First-principles data

Mn3FeAsP3 in Pm | DFT-r2SCAN | log moment slope with log volume 2.07 | hydrostatic bulk modulus 91.3 GPa
V3Mo7 in C2/m | DFT-r2SCAN | states at the Fermi level 0.47 per eV per atom
CuMoTeO6 in P21212 | r2SCAN+rVV10 | magnetisation 0.10 T
Y2Ir4Ga3Sn in P-4m2 | DFT-r2SCAN | mean Bader charge (Y) 1.87 e | mean Bader charge (Ir) -1.41 e | mean Bader charge (Ga) 0.42 e | mean Bader charge (Sn) 0.64 e
Mg5In4 in P63/mcm | DFT-r2SCAN | permittivity at 633 nm (ε1) -34 | permittivity at 633 nm (ε2) 15
NiIrO4 in Cmmm | r2SCAN+U | net magnetic moment 0.00 μB per atom
KUTaO6 in Imma | DFT-r2SCAN | hole mass (along b) 1.8 m_e | hole mass (along c) 2.3 m_e | hole mass (along a) 3.8 m_e
CoNi2Cu in P4/mmm | DFT-r2SCAN | mean Bader basin volume (Co) 10.3 Å³ | mean Bader basin volume (Ni) 10.9 Å³ | mean Bader basin volume (Cu) 10.9 Å³
Ba3PdAu in C2/m | DFT-r2SCAN | states at Fermi level with spin-orbit coupling 0.58 per eV per atom
Cs2KVI6 in C2/m | r2SCAN+U+rVV10 | effective density of valence states at 300 K 1.7e+20 per cm³ | distance to the next valence band of its spin 0.04 eV | distance to the valence top of the other spin 0.00 eV
Pd9In2Bi in P4/mmm | DFT-r2SCAN | formation energy -0.41 eV per atom
tetragonal BaC2 | DFT-r2SCAN | hole mass (in the ab plane) 17 m_e | hole mass (along c) 0.54 m_e